Computed values

Formula; Space group; System; Method; Density of electronic states g(E) within roughly 0.4 eV on either side of the Fermi level [states/eV per atom]
TiZrCN; P4/mmm, no. 123; neutral titanium vacancy defect (VTi), 32-atom host supercell; DFT (PBEsol); 0.243